Calculations on Pb2CaSrO6 (Pmc21, #26) with DFT-r2SCAN yield a crystallographic density D_x of 7.45 g/cm3, an energy above the convex hull of competing phases of 16 meV/atom and a cohesive energy of 4.59 eV atom⁻¹.
Calculations on Ni12CrSi3 (P4/mmm, #123) with DFT-r2SCAN yield a crystallographic density D_x of 8.30 g/cm3, an energy above the convex hull of competing phases of 17 meV/atom, a cohesive energy of 4.88 eV atom⁻¹ and an electronic DOS g(E_F) of 0.57 per eV per atom.